First-principles data

Ti3SrBa2O9 (No. 35), point defect V_Ba[0], supercell size: 30 atoms by TASK -> theoretical widest gap near the Fermi level 2.895 eV, theoretical gap between filled and empty levels 0.000 eV
Sn6RuCo3Zr6 (No. 174) by PET-OMat-S (machine-learned potential) -> transverse speed of sound in a polycrystal 2.413 km/s, elastic Debye temperature 298.1 K
ScYSe2O6F2 (No. 6) by r²SCAN -> energy of formation -2.5 eV/atom
ordered GaP0.8Sb0.2 (No. 82), (100)-oriented surface, thickness t = 4.4 Å by PET-OMAD-S+D3(BJ) (machine-learned potential) -> surface energy 1.4 J/m2
CoMnCrSi (No. 216), point defect Cr_Co[0], supercell size: 32 atoms by r²SCAN (remark: doubtful: the cells may be in different spin or electronic states, so their differences needn't come from the stated change) -> density of states within about 0.4 eV of the Fermi level 0.628 states/eV per atom, spin polarisation near the Fermi level -6.27 %, net spin moment of the cell 59.89 μB
Ga2AlN2As (Imm2), Mg substituting for Al, 1 in 5 by LDA -> density of states within about 0.4 eV of the Fermi level 0.114 states/eV per atom
CrSc2H6 (No. 225), point defect V_H[0], supercell size: 36 atoms by PBEsol (remark: doubtful: the result may have an error that comes from the set-up or the analysis) -> largest spin moment on one atom 0.121 μB
ordered InSe0.5S0.5 (No. 186), isolated sheet, 1 layer thick by rVV10 (remark: doubtful) -> ionization energy 6.4 eV
Sc5SbTe4 (No. 87) by HSE06 -> density of states within about 0.4 eV of the Fermi level 0.532 states/eV per atom
PuSb2 (Cmce), (110) surface, 6.5 Å film by optPBE-vdW -> work function 4.1 eV
FeYF6 (No. 225), (110)-oriented surface, thickness t = 8.7 Å by HISS -> net moment 0.6 μB/atom
SnPd5Si (No. 123), point defect Ge_Si, 1/4 substitution by PBEsol -> substitution energy 0.7 eV